First-principles data

CaTaVO₆ (No. 1) | r2SCAN+rVV10 | mass per unit volume: 5.31 g/cm^3 | ΔE vs. competing phases: 41 meV atom⁻¹ | cohesive energy E_c: 6.67 eV per atom
OsIr3PtBe3 (P4mm) | BEEF-vdW | mass per unit volume: 17.10 g/cm^3 | density of states at the Fermi energy: 0.32 per eV per atom